DFT results

r²SCAN+U with the gap of HSE06, with independent particles run on NiPt₃O₆ (space group Pbam) finished: extinction coefficient κ of the film at a wavelength of 365 nm = 1.29, real part of the film's complex refractive index at 365 nm = 3.47
DFT-r2SCAN run on CaDy₃Ni₆P₆O₂ (space group P4mm) finished: ρ_calc = 7.09 g/cm³, decomposition energy ΔEd (compound minus competing phases) = 15 meV atom⁻¹, density of states at the Fermi level = 0.40 per eV per atom
r²SCAN, from the optical spectrum run on zirconium silicon selenide (space group P4/nmm) finished: intraband plasma energy ħω_p = 2.18 eV
r²SCAN+rVV10 run on In2AlSb3 (space group I-4m2), (100) surface finished: surface energy = 0.61 J m-2
r²SCAN, from the optical spectrum run on Nb₂ON₂F (space group C2/m) finished: intraband plasma energy ħω_p = 3.17 eV
Boltzmann equation in PET-OMAD, on a structure that the potential relaxed and DFT didn't run on tungsten(IV) telluride (space group P6₃/mmc), temperature: 300, grain: 50 finished: orientationally averaged lattice thermal conductivity κ_lat with grain-boundary scattering (d = 50 nm, T = 300 K, ML potential, BTE) = 6.53 W/(m·K)
r²SCAN+U with independent particles and r²SCAN+U's gap, where absorption reaches 1 per μm run on NbMoO₄ (space group P-42₁m) (remark: by direct transitions alone, 0.06 eV above the indirect gap) finished: photon energy at which the absorption coefficient reaches 1 μm⁻¹ = 1.66 eV
DFT-r2SCAN run on Rb₂Ba₂O (space group P6₃/mmc) (remark: the magnetic order is undecided) finished: largest local moment = 0.05 μB, saturation magnetisation μ_0M_s = 0.00 T, absolute spin polarisation at the Fermi level = 1 %
DFT-r2SCAN run on tristrontium tungstate (space group P2₁/c) finished: ΔHf = -2.99 eV/atom
DFT-HSE06 run on zinc-blende beryllium selenide (space group F-43m) finished: calculated minimum direct band gap = 5.44 eV; vs experiment: smallest direct gap 5.5 eV (zincblende, direct gap at zone centre)
DFT-r2SCAN run on BaSr₂Hf₆N₉ (space group P-3m1) finished: ΔHf = -1.72 eV/atom
DFT-r2SCAN run on ordered Hf₀.₅Zr₀.₅O₂ (space group P-4m2) finished: κL along the highest-κ direction at 300 K (r2SCAN, BTE) = 3.90 W/(m·K)
DFT-r2SCAN run on LaPtGe₂ (space group Immm), (010)-oriented surface finished: E_vac − EF = 2.34 eV
Boltzmann equation in r²SCAN+rVV10 run on Ge₆W₈Mo₃As₆Te₅Se₂S₁₅ (space group P3), temperature: 300 finished: average κ_lat (r2SCAN+vdW, 300 K) = 32.1 W/(m·K), r2SCAN Boltzmann-equation mean phonon linewidth relative to frequency at 300 K = 0.32 %, r2SCAN BTE coherent share of κ_lat at 300 K = 2.00 %
r²SCAN+U run on CuTaO₃ (space group C2/m) finished: elastic shear modulus = 25 GPa, Young modulus = 67 GPa
DFT-r2SCAN run on Na4MgGa10Ge(N3)4N12 (space group Cmc21) finished: ΔHf = -0.42 eV/atom